We ran r2SCAN on a $\mathrm{Na_{Si}}$ center in cubic ruthenium monosilicide (RuSi) (space group No. 221) (remark: not checked against measurements; may not be converged with the cell's size) and found that its solution energy of Na relative to bulk Na and bulk Si is 1.13 eV.
We ran PBEsol on r2SCAN geometries on Mn on Al's site in Ru2Al3 (space group I4/mmm) (the lowest of the inequivalent sites) (remark: not checked against measurements) and found that its solution energy of Mn relative to bulk Mn and bulk Al is 1.30 eV.
We ran r2SCAN+rVV10 on one Ar atom in glassy La$_{2}$Si$_{2}$O$_{7}$ (guest in the most stable position of one cell, its centre 2.63 Å from the nearest atom of the empty glass, nearest guest–host pair Ar–O at 2.80 Å) (remark: not checked against measurements; a learned potential made the glass) and found that its insertion energy (from the gas phase, negative when bound) is 0.13 eV and its solution-energy zero-point correction ΔE$_{ZPE}$ is 0.02 eV.
When I at a vacancy trap on the Si sublattice of orthorhombic rhodium silicide (RhSi) (space group No. 62) (I adjacent to 6 Rh and 4 Si, including the cost of creating the Si vacancy, relative to gas-phase I2 and pure silicon) is calculated with r2SCAN (remark: not checked against measurements), the solution energy without ZPE correction is 3.71 eV and the E$_{sol}$ (with ZPE) is 3.74 eV.
We ran r2SCAN on an extra Fe atom in hydrogenated amorphous silicon nitride (SiN:H) with 20% H (charge +2, Fermi level at mid-gap, mean over cells' lowest sites) (remark: not checked against measurements; the glass is a bond-switching model; the guest binds to a flaw of the glass in some cells) and found that its formation energy in the Fe-rich limit (bulk Fe reference) is 3.08 eV and its solution energy (atomic Fe reference) is -1.55 eV.
When a $\mathrm{Mg_{Ta}}$ center in trigonal tantalum hemicarbide (Ta$_{2}$C) (space group No. 164) is calculated with optB86b-vdW on r2SCAN geometries (remark: not checked against measurements), the solution energy of Mg relative to bulk Mg and bulk Ta is 2.36 eV.
When O trapped at a vacancy of Ti in Ti3SiC2 (space group P63/mmc) (the lowest of the inequivalent Ti sites, O next to 3 Ti, one Si atom moved from its own site to a site of Ti, including the vacancy's formation, O taken from O2 gas, removed Ti referred to the pure element) is calculated with r2SCAN+rVV10 on rescaled r2SCAN geometries (remark: not checked against measurements), the solution energy without ZPE correction is 0.81 eV and the energy of dissolution (r2SCAN ZPVE included) is 0.84 eV.
When Ir on Hf's site in HfB2 (space group P6/mmm) (rich limits set by the pure elements or spontaneous vacancies, ignoring other compounds) is calculated with optB86b-vdW on r2SCAN geometries (remark: not checked against measurements; may not be converged with the cell's size), the defect formation energy of dissolved Ir, Hf-rich chemical potentials, bulk Ir reference is 5.51 eV and the defect formation energy of dissolved Ir, B-rich chemical potentials, bulk Ir reference is 2.39 eV.
We ran PBE0-D3(BJ) on r2SCAN+rVV10 geometries on one Ne atom in amorphous GeSe2 (at one cell's lowest site, centred 3.33 Å from the nearest atom of the undisturbed glass, closest contact Ne to Se 3.34 Å) (remark: not checked against measurements; a learned potential made the glass) and found that its insertion energy (from the gas phase, negative when bound) is -0.06 eV.
When a $\mathrm{Ir_{Si}}$ center in tetragonal molybdenum disilicide (MoSi$_{2}$) (space group No. 139) is calculated with PBEsol on r2SCAN geometries (remark: not checked against measurements; may not be converged with the cell's size), the solution energy of Ir relative to bulk Ir and bulk Si is 3.20 eV.
We ran r2SCAN on a $\mathrm{Li_{Ti}}$ center in orthorhombic titanium disilicide (TiSi$_{2}$) (space group No. 63) (chemical potentials bounded by the elemental phases or spontaneous vacancy formation, competing compounds not considered) (remark: not checked against measurements) and found that its defect formation energy of dissolved Li, Ti-rich chemical potentials, bulk Li reference is 2.02 eV and its defect formation energy of dissolved Li, Si-rich chemical potentials, bulk Li reference is 0.61 eV.
When Mn on Al's site in PtAl2 (space group Fm-3m) (rich limits set by the pure elements or spontaneous vacancies, ignoring other compounds) is calculated with PBEsol on r2SCAN geometries (remark: not checked against measurements), the defect formation energy of dissolved Mn, Pt-rich chemical potentials, bulk Mn reference is 0.31 eV and the defect formation energy of dissolved Mn, Al-rich chemical potentials, bulk Mn reference is 1.61 eV.
We ran PBEsol on r2SCAN geometries on an additional tantalum atom in the amorphous Mo$_{2}$C matrix (initial guess: largest voids, structure relaxed, mean across sites) (remark: not checked against measurements; a learned potential made the glass) and found that its formation energy in the Ta-rich limit (bulk Ta reference) is 0.76 eV.
When a $\mathrm{K_{Mo}}$ center in orthorhombic dimolybdenum carbide (Mo$_{2}$C) (space group No. 60) (chemical potentials bounded by the elemental phases or spontaneous vacancy formation, competing compounds not considered) is calculated with PBEsol on r2SCAN geometries (remark: not checked against measurements), the defect formation energy of dissolved K, Mo-rich chemical potentials, bulk K reference is 6.00 eV and the defect formation energy of dissolved K, C-rich chemical potentials, bulk K reference is 5.69 eV.
When a $\mathrm{Ti_{i}}$ center in trigonal diniobium nitride (Nb$_{2}$N) (space group No. 162) is calculated with RPBE on r2SCAN geometries (remark: not checked against measurements), the Ti defect formation energy (reference: elemental bulk Ti) is 5.91 eV.
When a $\mathrm{Zn_{Al}}$ center in cubic rhodium aluminide (RhAl) (space group No. 221) is calculated with RPBE on r2SCAN geometries (remark: not checked against measurements), the solution energy of Zn relative to bulk Zn and bulk Al is 0.83 eV.
We ran PBEsol on r2SCAN geometries on a $\mathrm{Pt_{Al}}$ center in cubic IrAl intermetallic (space group No. 221) (remark: not checked against measurements; may not be converged with the cell's size) and found that its solution energy of Pt relative to bulk Pt and bulk Al is 2.54 eV.
When interstitial Cr in IrO2 (space group P42/mnm) is calculated with RPBE on r2SCAN geometries (remark: not checked against measurements), the Cr defect formation energy (reference: elemental bulk Cr) is 1.02 eV.
We ran PBEsol on r2SCAN geometries on interstitial Be in Mo3Si (space group Pm-3n) (remark: not checked against measurements) and found that its Be defect formation energy (reference: elemental bulk Be) is 4.51 eV.
We ran RPBE on r2SCAN geometries on a $\mathrm{Ga_{Au}}$ center in cubic purple plague (AuAl$_{2}$) (space group No. 225) (remark: not checked against measurements) and found that its solution energy of Ga relative to bulk Ga and bulk Au is 1.45 eV.
We ran DD-PBE0 on r2SCAN geometries on an extra Pb atom in amorphous Si3N4 (charge 0, mean over cells' lowest sites) (remark: not checked against measurements; a learned potential made the glass; the guest binds to a flaw of the glass in some cells) and found that its solution energy (atomic Pb reference) is -1.07 eV.
When Ir on N's site in VN (space group P-6m2) is calculated with PBEsol on r2SCAN geometries (remark: not checked against measurements; may not be converged with the cell's size), the heat of solution of iridium (references: bulk Ir, N$_{2}$) is 10.32 eV.
We ran PBEsol on rescaled r2SCAN geometries on interstitial P in WSi2 (space group I4/mmm) (most stable site, P next to 4 Si and 3 W, host Si displaced off the lattice sites, P taken from PH3 with release of H2) (remark: not checked against measurements) and found that its solution energy without ZPE correction is 6.29 eV and its energy of dissolution (r2SCAN ZPVE included) is 6.14 eV.
We ran r2SCAN on a $\mathrm{Fe_{Ni}}$ center in cubic trinickel silicide (Ni$_{3}$Si) (space group No. 221) (remark: not checked against measurements) and found that its solution energy of Fe relative to bulk Fe and bulk Ni is 0.54 eV.